Simulation summary

[rev-vdW-DF2] Ir(CH2CHCH2)(CO)3* → Ir(CH2CHCH2)(CO)2* + CO* over the Si-terminated (011) facet of IrSi (b < a < c): length of the breaking Ir-C bond in the transition state = 2.53 Å, imaginary frequency of the transition state (magnitude, rigid slab) = 55 cm-1, net adsorbate charge at the transition state from Bader analysis = -1.10 e, ZPE correction to the forward barrier = -0.03 eV
[rev-vdW-DF2] the reaction Ir(chd)* + O* → Ir* + cyclo[CH(O)CHCH2CH2CHCH]* on Ir(211), chd: 1,3-cyclohexadiene (remark: the barrier may be far too high, as the path may not begin at the reactant's lowest pose): length of the breaking Ir-C bond in the transition state = 3.81 Å, transition-state C–O distance for the bond being formed = 1.85 Å, imaginary frequency of the transition state (magnitude, rigid slab) = 343 cm-1, net adsorbate charge at the transition state from Bader analysis = -0.54 e, ZPE correction to the forward barrier = -0.03 eV
[rev-vdW-DF2] reaction Ir(C2H4)(Cp)* → Ir(Cp)* + C2H4* on Al/Ir-terminated IrAl(110): length of the breaking Ir-C bond in the transition state = 2.86 Å, imaginary frequency of the transition state (magnitude, rigid slab) = 298 cm-1, net adsorbate charge at the transition state from Bader analysis = -0.84 e, ZPE correction to the forward barrier = -0.03 eV